Computed values

r2SCAN+rVV10 run on HNMe2 adsorbed on Si0.5Ge0.5(100)-(2×1), with one H on each dimer atom, coverage 0.82 × 10¹⁴ cm⁻², molecular state (remark: not checked against measurements; one random arrangement of the alloy) finished: adsorption energy (negative if bound) = -0.33 eV